{"compound": "Be₂ClF₇", "space_group": "Cc, No. 9", "method": "r2SCAN+rVV10", "shear modulus μ [GPa]": 10, "tensile modulus [GPa]": 25}